Calculated properties

BaCaIrGa (space group R3m, No. 160)
functional: DFT-HSE06
DOS within ~0.2 eV of E_F: 0.649 states/eV per atom
average electron speed at the Fermi level: 3.401 10⁵ m/s

TiPdP, (001) film, about 11 Å thick (on the ordered crystal's own axes), with Hf for the outermost Ti
functional: DFT-r2SCAN
DOS within ~0.2 eV of E_F: 0.653 states/eV per atom

Sc₃Hf₂NbN₆ (space group C2/m, No. 12), (010) face, 14.1-Å-thick slab
functional: DFT-HSE06
DOS within ~0.2 eV of E_F: 0.354 states/eV per atom

VGaO₂ (space group R3̄m, No. 166), (112̄0) face, 5.5-Å-thick slab
functional: DFT-PBEsol
DOS within ~0.2 eV of E_F: 0.393 states/eV per atom

Au₈Al (space group I4/mmm, No. 139), (101) face, 3.6-Å-thick slab
functional: HSEsol
remark: doubtful
DOS within ~0.2 eV of E_F: 0.362 states/eV per atom

Ta₆RhPt₅ (space group Immm, No. 71), (001) face, 17.8-Å-thick slab
functional: DFT-PBEsol
DOS within ~0.2 eV of E_F: 0.737 states/eV per atom

Mo₂IrNiGe₂ (space group P4̄m2, No. 115), (001) face, 18.9-Å-thick slab
functional: HSEsol
DOS within ~0.2 eV of E_F: 0.376 states/eV per atom
electron spin polarization in an energy window around E_F: 13.11 %
highest spin moment of any atom: 1.069 Bohr magnetons

Sr₄Mg₃Ag (space group P4/mmm, No. 123), (110) face, 8.6-Å-thick slab
functional: HISS
DOS within ~0.2 eV of E_F: 0.732 states/eV per atom

AlB2-type TaB2 (space group P6/mmm)
functional: DFT-r2SCAN
DOS within ~0.2 eV of E_F: 0.324 states/eV per atom
average electron speed at the Fermi level: 9.073 10⁵ m/s

As₃Se₄ (space group R3̄m, No. 166), two-dimensional structure, 2-layer
functional: r2SCAN+rVV10
remark: doubtful
DOS within ~0.2 eV of E_F: 0.379 states/eV per atom

NiTi (space group Pnma, No. 62)
functional: DFT-r2SCAN
DOS within ~0.2 eV of E_F: 0.765 states/eV per atom

BaSrPdGa (space group R3m, No. 160)
functional: DFT-PBEsol
DOS within ~0.2 eV of E_F: 0.987 states/eV per atom
average electron speed at the Fermi level: 3.180 10⁵ m/s
elastic tensor component C11: 47.41 GPa
elastic tensor component C12: 33.27 GPa
elastic tensor component C13: 15.06 GPa
elastic tensor component C33: 26.82 GPa

Sc₆AgTe₂ (space group P6̄2m, No. 189), (101̄0) face, 20.2-Å-thick slab
functional: r2SCAN+rVV10
DOS within ~0.2 eV of E_F: 1.104 states/eV per atom

MgTaGe, (001)-cut slab, ~14 Å thick, indexed on the ordered crystal's axes, outermost Mg replaced by Cd
functional: DFT-HSE06
DOS within ~0.2 eV of E_F: 0.442 states/eV per atom

Sr₂PdAuIn₄ (space group Amm2, No. 38), (010) face, 6.8-Å-thick slab
functional: r2SCAN+SOC
DOS within ~0.2 eV of E_F: 0.543 states/eV per atom

HfTi₄C₂N₃ (space group C2/m, No. 12), (001) face, 4.8-Å-thick slab
functional: DFT-HSE06
DOS within ~0.2 eV of E_F: 0.230 states/eV per atom